DFT results

PtNi₂Ge₄ (R-3m) by PBEsol+DMFT → largest lasting magnetic moment of any d shell in the paramagnetic regime 0.035 μ_B, largest instantaneous d-electron local moment 0.986 μ_B, ratio of the quasiparticle effective mass to the band mass 1.087
Na₂CdGeO₄ (I-4) by DD-RSH-CAM → calculated largest Eg near the Fermi energy 5.943 eV, calculated occupied-unoccupied gap 5.943 eV
V₂HfMoO₈ (Cmm2), (100) facet, 9.8 Å slab by DFT-r2SCAN → work function 5.2 eV
In2ZrF6 (C2/m), (010) surface, 15.5 Å film by DFT-r2SCAN → ionisation energy 6.4 eV
Sc₅BiTe₄ (C2/m), selenium substitutional on tellurium (site 1 of 2), 1/12 substitution by DFT-r2SCAN → substitution energy E_sub -1.1 eV
SnPb₂CdTe₄ (P2/m) by DFT-HSE06 → calculated band-gap energy 0.0 eV
GaVO₄ (C2/m), (001) facet, 6.2 Å slab by r2SCAN+D3(BJ)-ATM → specific surface energy 0.5 J/m2
ZrSnS₄ (P2₁/m), sheet, 2 layers thick by DFT (LDA) → energy of cleavage 0.3 J/m2
NiPt (I41/amd), (001) surface, 3.8 Å film by PBEsol+DMFT → calculated band-gap energy 0.0 eV [expt.: bulk Pt0.5Ni0.5 (alloy, disordered fcc, Fm-3m): band gap 0 eV (a metal, no gap)]
Co4Ga (I4/m) by DFT-PBEsol → calculated band-gap energy 0.0 eV
Ti₅CN₄ (I4/mmm), (001) facet, 10.6 Å slab by HSE12s → density of states N(E) averaged over approximately EF ± 0.2 eV 0.398 states/eV per atom
SbSe2 (C2/m), sheet, 2 layers by r2SCAN+D3(BJ) → energy of cleavage 0.4 J/m2
CrIr₂Rh (P4/mmm), neutral vacant rhodium site, 32-site supercell, all Δμ = 0 relative to the elemental phases by DFT-PBEsol → E_f 3.1 eV
Rb₂AgCrCl₆ (R-3), sulfur substitutional on chlorine, 1/18 substitution by PBEsol+DMFT → largest lasting magnetic moment of any d shell in the paramagnetic regime 3.127 μ_B, largest instantaneous d-electron local moment 3.288 μ_B
In₃Al₂AsSb₄ (C2) by DFT-HSE06 → calculated band-gap energy 1.0 eV
Ga7Te10 (R32), Fe substituting for Te (site 1 of 5), 1 in 20 by DFT-PBEsol → calculated occupied-unoccupied gap 0.022 eV
SrRuFeO₆ (P312) by DFT-PBEsol (remark: doubtful) → volume per atom 13 Å3/atom
AlP (P4₂/mnm), (001) facet, 15.6 Å slab by DFT-HSE06 → electron affinity χ 3.6 eV
ScBi₂InO₆ (R3), cadmium substitutional on bismuth (site 2 of 2), 1/8 substitution by DFT-HSE06 → calculated largest Eg near the Fermi energy 4.035 eV, calculated occupied-unoccupied gap 0.000 eV
Mg2PdAu8 (C2/m), (001) surface, 12.4 Å film by DFT-HSE06 → calculated band-gap energy 0.0 eV
CaPbBi₂As₂O₁₂ (C2) by DFT-r2SCAN → formation energy from the elements -1.5 eV atom⁻¹
Ta₂CrS₅Se (Cm), bismuth substitutional on selenium, 1/4 substitution by rVV10 (remark: doubtful: the cell isn't fully relaxed) → substitution energy E_sub 1.6 eV
K₂CdCl₄ (C2/m), (100) facet, 11.5 Å slab by r2SCAN+D3(BJ) → electron affinity χ 2.0 eV
Sr4Zn3Ga (Pmm2), neutral Zn vacancy (site 3 of 3), 32-atom cell by DFT-HSE06 → density of states N(E) averaged over approximately EF ± 0.4 eV 0.661 states/eV per atom
Ba₃Sr₂In₄ (P-3m1) by optPBE-vdW → density of states N(E) averaged over approximately EF ± 0.2 eV 0.718 states/eV per atom
Sr₂CaMoN₄ (Pmn2₁), neutral vacant calcium site, 32-site supercell, all Δμ = 0 relative to the elemental phases by r2SCAN+rVV10 (remark: doubtful: it includes the strain energy of another functional's geometry) → E_f 6.2 eV
CsCu₂Cl₂I (P2₁/m), (100) facet, 14.1 Å slab by HSE12s (remark: doubtful: it includes the strain energy of another functional's geometry) → specific surface energy 0.1 J/m2
In₁₇BiAs₁₈ (R3m) by DFT (LDA) (remark: doubtful) → maximum atom-resolved spin moment 0.017 μ_B
Mg₂Pb₅S₅Se₂ (Cm), phosphorus substitutional on sulfur (site 5 of 5), 1/15 substitution by DFT-r2SCAN → cell parameter a 7.077 Å, b lattice parameter 4.086 Å, c 24.11 Å, mean distance between the dopant and its 6 nearest neighbours 2.811 Å, relative variation of the volume per atom -0.222 %
SrAu₂AgAl₂, (11-20) film, thickness of about 9 Å, with substitution of the outermost Ag by Li by DFT-PBEsol (remark: doubtful) → density of states N(E) averaged over approximately EF ± 0.2 eV 0.590 states/eV per atom
Hf2Pt2InSb (I-42d) by LAK (remark: doubtful: it includes the strain energy of another functional's geometry) → formation energy from the elements -1.0 eV atom⁻¹
AuHS (Aem2) by HSE06+D3(BJ) → calculated largest Eg near the Fermi energy 2.550 eV, calculated occupied-unoccupied gap 2.550 eV